{"formula": "α-cristobalite SiO2(101) with 4.9 single silanols per nm²", "case": "reaction O-GaMe2* + H → O-GaMe(CH2)* + H2 (hydrogen abstraction by a radical; following O-H* + GaMe3 → O-GaMe2* + CH4; the grafted Ga is bonded to one O and one OH of the surface), 1.63 nm² cell", "xc": "r2SCAN+rVV10", "highest occupied level of the slab relative to the vacuum level after the reaction and removal of any gaseous product [eV]": -5.99, "vacuum-aligned lowest empty level of the slab after reaction and purge of any gaseous product [eV]": -2.87, "Δμ_z per cell (z outward, surface after the step minus surface before, any gaseous product removed) [e Å]": 0.00}